First-principles data

1. Ti5Si3 (P6_3/mcm, hexagonal), added Ti atom, having taken the site of one Si, which it pushed off: RPBE + defect scattering theory (remark: not checked against measurements; only the initial slope, as a whole at.% may add far less; less reliable, as a host atom has left its site) residual resistivity in the dilute limit (averaged over directions) 121 μΩ cm per at.%
2. Pt (Fm-3m), Ge on Pt's site at the intrinsic stacking fault on (111): PBEsol on r2SCAN geometries (remark: not checked against measurements) segregation energy (on the site nearest the fault plane, negative if bound) -0.076 eV